Calculated properties

Compound	Case	Method	Remark	log10(rate/s⁻¹) per free site from the gas at 1 Torr, 100 °C	log10(rate/s⁻¹) per free site from the gas at 1 Torr, 200 °C	log10(rate/s⁻¹) per free site from the gas at 1 Torr, 300 °C	log10(rate/s⁻¹) per free site from the gas at 1 Torr, 400 °C	log k (base 10, s⁻¹) referenced to the adsorbed state, T = 100 °C	log k (base 10, s⁻¹) referenced to the adsorbed state, T = 200 °C
α-cristobalite SiO2(101) with 4.9 single silanols per nm²	reaction O-MoCl4* + Si2H6 → O-MoHCl3* + SiH2(SiH3)Cl (ligand swap with a co-reactant; following O-H* + MoCl5 → O-MoCl4* + HCl; the grafted Mo is bonded to one O of the surface), 1.63 nm² cell	transition-state theory on rev-vdW-DF2//r²SCAN+rVV10	not checked against measurements	-4.7	-3.5	-2.6	-2.0	2.1	4.0